First-principles data

We ran DFT-r2SCAN on NaCu2(SeO4)2(OH)2 (C2/m) and found that its net magnetic moment is 0.06 μB per atom.
We ran DFT-r2SCAN on Sr2Ga (C2/m) and found that its net magnetic moment is 0.00 μB per atom.
When Sr2Al (I4/mmm) is calculated with DFT-r2SCAN, the net magnetic moment is 0.00 μB per atom.
We ran r²SCAN+U+rVV10 on Cs2Fe2Br7 (Cm) and found that its net magnetic moment is 0.00 μB per atom.
When Ca2La3N4 (C2/m) is calculated with DFT-r2SCAN, the net magnetic moment is 0.00 μB per atom.
When La2Cu2Ge (C2/m) is calculated with DFT-r2SCAN, the net magnetic moment is 0.00 μB per atom.
We ran r²SCAN+rVV10 on Ba4AuSbI2 (P2/m) and found that its net magnetic moment is 0.00 μB per atom.
We ran r²SCAN+U+rVV10 on TlSrFe2Br8 (P1) and found that its net magnetic moment is 0.00 μB per atom.
We ran DFT-r2SCAN on YGaIrO6 (P-31c) and found that its net magnetic moment is 0.00 μB per atom.
We ran DFT-r2SCAN on Ca3AlGe2 (Pnma) and found that its net magnetic moment is 0.00 μB per atom.
We ran DFT-r2SCAN on Li2CeBiSe4 (P2/m) and found that its net magnetic moment is 0.00 μB per atom.
When hcp elemental terbium (P63/mmc) is calculated with PBE0 (remark: 4f moments left out), the net magnetic moment is 0.69 μB per atom. When it is measured, the saturation moment per atom is 9.34 μB (extrapolated to 0 K).